{"compound": "Cu in place of one Ru atom 4.3 Å below the Al-terminated RuAl(100) surface", "method": "BEEF-vdW on rescaled rev-vdW-DF2 geometries", "remark": "the same calculation in rev-vdW-DF2 missed its lab check on pure metals", "substitution energy E_sub (Cu on the Ru site, elemental solid reference states) [eV]": 0.25}
{"compound": "P_Si defect 0.3 Å beneath the Ni/Si-terminated (111) surface of NiSi", "system": "axes chosen so that b < a < c", "method": "RPBE on rescaled rev-vdW-DF2 geometries", "remark": "the same calculation in rev-vdW-DF2 missed its lab check on pure metals", "reaction energy of P-for-Si substitution by PH₃ gas, with 3/2 H₂(g) and solid Si as by-products [eV]": -0.15, "segregation energy E_seg with respect to the same type of site at a depth of 4.9 Å (negative if this site is favoured) [eV]": -0.48}
{"compound": "Rh_Ni in NiSi₂(111) (Si-terminated, site depth 0.7 Å)", "method": "BEEF-vdW on rescaled rev-vdW-DF2 geometries", "remark": "the same calculation in rev-vdW-DF2 missed its lab check on pure metals", "substitution energy ΔE_sub (Rh source: solid Rh, Ni sink: bulk ferromagnetic Ni) [eV]": -0.46, "segregation energy E_seg with respect to the same type of site at a depth of 3.8 Å (negative if this site is favoured) [eV]": 0.11}
{"compound": "Cu substituting for one Pd atom at a depth of 1.9 Å in Pd(100)", "method": "r²SCAN+rVV10 on rescaled rev-vdW-DF2 geometries", "remark": "the same calculation in rev-vdW-DF2 missed its lab check on pure metals", "substitution energy E_sub (Cu on the Pd site, elemental solid reference states) [eV]": -0.30, "segregation energy E_seg with respect to the same type of site at a depth of 3.9 Å (negative if this site is favoured) [eV]": -0.03}
{"compound": "Ir in place of one Mo atom 1.1 Å below the Si-terminated tetragonal MoSi2(112) surface", "method": "rev-vdW-DF2", "remark": "this method missed its lab check on pure metals", "substitution energy E_sub (Ir on the Mo site, elemental solid reference states) [eV]": -0.21, "segregation energy E_seg with respect to the same type of site at a depth of 5.0 Å (negative if this site is favoured) [eV]": -0.66}
{"compound": "single S_Ru defect on a site 0.8 Å under the stepped (101̄5) surface of Ru", "system": "S displaced from the lattice site after relaxation", "method": "RPBE on rescaled rev-vdW-DF2 geometries", "remark": "the same calculation in rev-vdW-DF2 missed its lab check on pure metals; metastable, as the impurity lies lower away from the site", "substitution energy of S for Ru (S referenced to gas-phase H₂S minus H₂, Ru to solid Ru) [eV]": -0.13, "segregation energy E_seg with respect to the same type of site at a depth of 3.9 Å (negative if this site is favoured) [eV]": -2.39}
{"compound": "Pt in place of one Rh atom 2.2 Å below the Rh(111) surface", "method": "RPBE on rescaled rev-vdW-DF2 geometries", "remark": "the same calculation in rev-vdW-DF2 missed its lab check on pure metals", "substitution energy E_sub (Pt on the Rh site, elemental solid reference states) [eV]": 0.00, "segregation energy E_seg with respect to the same type of site at a depth of 4.3 Å (negative if this site is favoured) [eV]": 0.07}
{"compound": "Pt_Si defect 3.0 Å beneath the Co/Si-terminated (100) surface of CoSi", "method": "RPBE on rescaled rev-vdW-DF2 geometries", "remark": "the same calculation in rev-vdW-DF2 missed its lab check on pure metals; the clean slab may be magnetic", "substitution energy E_sub (Pt on the Si site, elemental solid reference states) [eV]": 1.98}
{"compound": "Si-terminated MnP-type RhSi(011) with Ni substituted for one Rh atom 0.5 Å below the surface", "system": "axes chosen so that b < a < c", "method": "BEEF-vdW on rescaled rev-vdW-DF2 geometries", "remark": "the same calculation in rev-vdW-DF2 missed its lab check on pure metals", "substitutional defect formation energy E_f (μ_Ni from ferromagnetic bulk Ni, μ_Rh from bulk Rh) [eV]": 0.50, "segregation energy E_seg with respect to the same type of site at a depth of 3.3 Å (negative if this site is favoured) [eV]": -0.13}
{"compound": "I in place of one Cu atom in the top plane of the Cu(111) surface", "system": "I relaxes off the site", "method": "rev-vdW-DF2", "remark": "this method missed its lab check on pure metals", "E_sub (I from HI(g) − ½H₂(g), Cu to Cu(s)) [eV]": -1.21, "segregation energy E_seg with respect to the same type of site at a depth of 4.1 Å (negative if this site is favoured) [eV]": -3.62}
{"compound": "one Ru-for-Si substitution 5.6 Å deep in ZrSi₂(021) with Si termination", "system": "axes c < a < b, Ru relaxes off the site", "method": "BEEF-vdW on rescaled rev-vdW-DF2 geometries", "remark": "the same calculation in rev-vdW-DF2 missed its lab check on pure metals", "substitution energy E_sub (Ru on the Si site, elemental solid reference states) [eV]": 1.65}
{"compound": "Cu substituting for one Mo atom at a depth of 4.4 Å in Mo(110)", "method": "r²SCAN+rVV10 on rescaled rev-vdW-DF2 geometries", "remark": "the same calculation in rev-vdW-DF2 missed its lab check on pure metals", "substitution energy E_sub (Cu on the Mo site, elemental solid reference states) [eV]": 1.17}
{"compound": "one Ru-for-Si substitution 3.2 Å deep in Mo₃Si(110) with Si termination", "method": "r²SCAN+rVV10 on rescaled rev-vdW-DF2 geometries", "remark": "the same calculation in rev-vdW-DF2 missed its lab check on pure metals", "substitution energy E_sub (Ru on the Si site, elemental solid reference states) [eV]": 1.91}
{"compound": "single S_Ir defect on a site 0.7 Å under the stepped (211) surface of Ir", "system": "S displaced from the lattice site after relaxation", "method": "RPBE on rescaled rev-vdW-DF2 geometries", "remark": "the same calculation in rev-vdW-DF2 missed its lab check on pure metals; metastable, as the impurity lies lower away from the site", "substitution energy of S for Ir (S referenced to gas-phase H₂S minus H₂, Ir to solid Ir) [eV]": 0.13, "segregation energy E_seg with respect to the same type of site at a depth of 4.6 Å (negative if this site is favoured) [eV]": -2.80}
{"compound": "substitutional P at a top-layer Al site of the Al/Ni-terminated NiAl(110) surface", "method": "r²SCAN+rVV10 on rescaled rev-vdW-DF2 geometries", "remark": "the same calculation in rev-vdW-DF2 missed its lab check on pure metals", "reaction energy of P-for-Al substitution by PH₃ gas, with 3/2 H₂(g) and solid Al as by-products [eV]": -0.02, "segregation energy E_seg with respect to the same type of site at a depth of 4.2 Å (negative if this site is favoured) [eV]": -1.11}
{"compound": "Si/Ti-terminated C54-TiSi₂(131) with one Si atom 4.6 Å below the surface replaced by C", "system": "indexed with a < b < c, C off-site after relaxation", "method": "r²SCAN+rVV10 on rescaled rev-vdW-DF2 geometries", "remark": "the same calculation in rev-vdW-DF2 missed its lab check on pure metals", "substitution energy of C for Si (C referenced to gas-phase CH₄ minus 2 H₂, Si to solid Si) [eV]": 4.25}
{"compound": "Si in place of one Al atom 2.2 Å below the Al/Rh-terminated RhAl(110) surface", "method": "BEEF-vdW on rescaled rev-vdW-DF2 geometries", "remark": "the same calculation in rev-vdW-DF2 missed its lab check on pure metals", "substitution energy E_sub (Si on the Al site, elemental solid reference states) [eV]": 0.55, "segregation energy E_seg with respect to the same type of site at a depth of 4.3 Å (negative if this site is favoured) [eV]": -0.24}
{"compound": "S_Nb in NbSi₂(101̄2) (Si-terminated, site depth 0.7 Å)", "system": "S displaced from the lattice site after relaxation", "method": "r²SCAN+rVV10 on rescaled rev-vdW-DF2 geometries", "remark": "the same calculation in rev-vdW-DF2 missed its lab check on pure metals", "substitution energy of S for Nb (S referenced to gas-phase H₂S minus H₂, Nb to solid Nb) [eV]": 1.11, "segregation energy E_seg with respect to the same type of site at a depth of 4.1 Å (negative if this site is favoured) [eV]": -3.26}
{"compound": "Ti in place of one Ni atom 4.4 Å below the Ni-terminated δ-Ni2Si(100) surface", "system": "axes b < a < c", "method": "RPBE on rescaled rev-vdW-DF2 geometries", "remark": "the same calculation in rev-vdW-DF2 missed its lab check on pure metals; the clean slab may be magnetic", "substitution energy ΔE_sub (Ti source: solid Ti, Ni sink: bulk ferromagnetic Ni) [eV]": 0.11}
{"compound": "one copper atom incorporated at the ruthenium lattice site 4.2 Å below the ruthenium/silicon-terminated (110) surface of RuSi with the CsCl-type structure", "method": "rev-vdW-DF2", "remark": "this method missed its lab check on pure metals", "substitution energy E_sub (Cu on the Ru site, elemental solid reference states) [eV]": 2.16}
{"compound": "one Mo-for-Si substitution 1.5 Å deep in CoSi₂(111) with Si termination", "method": "rev-vdW-DF2", "remark": "this method missed its lab check on pure metals; the thin clean slab is slightly more stable with its upper planes slid", "substitution energy E_sub (Mo on the Si site, elemental solid reference states) [eV]": 0.78, "segregation energy E_seg with respect to the same type of site at a depth of 6.1 Å (negative if this site is favoured) [eV]": 0.26}
{"compound": "P in place of one Al atom 2.7 Å below the Al-terminated γ-TiAl(110) surface", "system": "indices of the four-atom cell", "method": "rev-vdW-DF2", "remark": "this method missed its lab check on pure metals", "reaction energy of P-for-Al substitution by PH₃ gas, with 3/2 H₂(g) and solid Al as by-products [eV]": -0.73, "segregation energy E_seg with respect to the same type of site at a depth of 5.5 Å (negative if this site is favoured) [eV]": 0.10}
{"compound": "Al in place of one Si atom 5.4 Å below the Sc-terminated ScSi(010) surface", "system": "axes c < a < b", "method": "r²SCAN+rVV10 on rescaled rev-vdW-DF2 geometries", "remark": "the same calculation in rev-vdW-DF2 missed its lab check on pure metals; run without spin, though it may be magnetic", "substitution energy E_sub (Al on the Si site, elemental solid reference states) [eV]": 0.92}
{"compound": "substitutional Sn on the Ta site in amorphous Ta₄N₅", "system": "mean of the per-site values", "method": "PBEsol on r²SCAN geometries", "remark": "not checked against measurements; a learned potential made the glass", "ΔE_sub, reference: bulk Sn, bulk Ta [eV]": 3.37}